amorphous SiO2 with 4.1 OH per nm², Hf atom (in C6H16HfN2; bonded to 2 N, and to 2 O of the surface) of the adsorbed product of the step O-H* + O-Hf(NEtMe)3* → (O)2Hf(NEtMe)2* + HNEtMe (earlier: Hf(NEtMe)4 binds at O-H and loses NEtMe as HNEtMe), coverage 0.69 per nm² by r2SCAN ΔSCF on r2SCAN+rVV10 geometries (remark: not checked against measurements; one small patch, and a learned potential made the glass; the surface is metastable, as it has a lower form; the product may have lower forms; less sure for a transition metal in a compound) -> hafnium 4f7/2 photoemission binding-energy shift ΔE_b, referenced to Hf bound to 4 N in tetrakis(ethylmethylamino)hafnium gas 1.39 eV, initial-state part of the Hf 4f7/2 shift (relative to Hf bonded to 4 N in gaseous Hf(NEtMe)4) 1.67 eV, final-state (screening) part of the Hf 4f7/2 shift (relative to Hf bonded to 4 N in gaseous Hf(NEtMe)4) -0.28 eV
OH-terminated m-HfO₂(001) (7.6 bridging OH nm⁻²), Hf atom (in Cl3Hf; bonded to 3 Cl, and to 3 O of the surface) of the adsorbed product of the step O-H* + HfCl4 → O-HfCl3* + HCl, adsorption density 0.95 nm⁻² by PBEsol ΔSCF on r2SCAN+rVV10 geometries (remark: its lab check passed, but had no case like this; the product may have lower forms; less sure for a transition metal in a compound) -> Hf 4f7/2 relative binding energy (substrate line set to zero) 0.50 eV
clean Mo(110), Hf atom (in Cl3Hf; bonded to 3 Cl, and to 4 Mo of the surface) of the adsorbed product of the step HfCl4 → HfCl3* + Cl*, adsorption density 0.89 nm⁻² by PBEsol ΔSCF on r2SCAN+rVV10 geometries (remark: not checked against measurements; the product may have lower forms; less sure for a transition metal in a compound) -> shift in Hf 4f7/2 core ionisation energy (binding energy plus adsorbate-free surface work function) relative to hafnium attached to 4 Cl in HfCl₄ gas -3.84 eV
bare Ru(0001), Hf atom (in C10H10ClHf; bonded to 10 C and Cl, and to 3 Ru of the surface) of reacted HfCp2Cl2 (split into C10H10ClHf (on Ru) and Cl (on Ru)), coverage 0.99 per nm² by r2SCAN ΔSCF on r2SCAN+rVV10 geometries (remark: not checked against measurements; other products may be lower; less sure for a transition metal in a compound) -> core-level Hf 4f7/2 binding-energy shift (relative to Hf bonded to 2 Cl and 10 C in gaseous HfCp2Cl2, after adding the adsorbate-free surface's work function) -1.50 eV, initial-state part of the Hf 4f7/2 shift (relative to Hf bonded to 2 Cl and 10 C in gaseous HfCp2Cl2, after adding the adsorbate-free surface's work function) 0.90 eV, final-state (screening) part of the Hf 4f7/2 shift (relative to Hf bonded to 2 Cl and 10 C in gaseous HfCp2Cl2, after adding the adsorbate-free surface's work function) -2.40 eV